At the r²SCAN level, Zn18IrW17N36 (space group P1) (remark: the magnetic order is undecided) shows a largest atomic moment of 0.14 μB and a magnetisation of 0.02 T.

At the HSE06 level, In5As3Se3 (space group Cm) (carriers: holes) shows a hole mass in HSE06, in the lightest direction of 0.23 mₑ, a hole mass in HSE06, in the heaviest direction of 1.31 mₑ, an assured density-of-states mass of the holes in HSE06 of 0.63 mₑ, a complexity factor of the holes in HSE06 of 1.4, an assured complexity factor of the holes in HSE06 of 1.4 and a least vertical distance from the holes' band to the next, near its edge, in HSE06 of 0.05 eV.

At the r2SCAN+rVV10 level, the (001) facet of monoclinic NaGaP (space group C2/m) shows an ionization energy of 2.86 eV.

At the r²SCAN level, MgCoAl2 (space group Cmcm) shows a magnetic moment of 0.00 μB per atom.

At the HSE06 level, orthorhombic ZnGeAsP (space group I2₁2₁2₁) shows a theoretical band gap of 1.64 eV.

At the r²SCAN level, orthorhombic LiLaAl (space group Pnma) shows a magnetic moment of 0.00 μB per atom.

According to r²SCAN, trigonal Be₃₅AuO₃₆ (space group P3m1) has a formation energy of -2.82 eV per atom.

At the r²SCAN level, the (010) facet of orthorhombic GdHgCd₂ (space group Cmcm) shows a work function of 3.91 eV.